Formula; Case; Functional; Remark; Result
hydroxylated bixbyite In2O3(111) with 3.4 bridging OH/nm²; reaction O-H* + ZnMe2 → O-ZnMe* + CH4 (first ligand exchange), periodic surface cell, 1.78 nm²; transition-state theory on HSE06-D3(BJ)//r2SCAN+rVV10; r2SCAN+rVV10 missed its lab check on barriers; "lg(r/s⁻¹) per free surface site, gas → TS, 1 Torr, 300 °C 4.6; lg(r/s⁻¹) per free surface site, gas → TS, 1 Torr, 400 °C 4.3; log k (base 10, s⁻¹) relative to an intermediate as the starting state, T = 100 °C 1.8; log k (base 10, s⁻¹) relative to an intermediate as the starting state, T = 200 °C 4.3; log k (base 10, s⁻¹) relative to an intermediate as the starting state, T = 300 °C 5.8; log k (base 10, s⁻¹) relative to an intermediate as the starting state, T = 400 °C 7.0"
the reaction Rh(Me-amd)(CO)2* + O* → Rh(CO)2* + CH3NC(CH3)(O)NCH3* on Rh(111); Me-amd: N,N'-dimethylacetamidinate; r2SCAN+rVV10//rev-vdW-DF2; "this method puts whole depositions too far uphill; the slab's lower magnetic state isn't used"; energy of reaction with all species adsorbed separately 0.86 eV